Ga$_4$GeAs$_2$Se (I$\bar{4}$2m, tetragonal) | DFT-PBEsol | formation energy -0.3 eV per atom
Sc8In2AlGa (Imm2) | DFT (LDA) (remark: doubtful: it includes the strain energy of another functional's geometry) | formation energy -0.4 eV per atom